PBE+D3(BJ) run on Hf2S4Se2Zr (space group C2/m) finished: mean nearest-neighbour (NN) distance of selenium for a coordination number of 3 = 2.674 Å
HSE06@PBE run on BaCdSbF (space group P4/nmm), (100) surface, 4.6 Å film finished: calculated smallest direct gap = 1.185 eV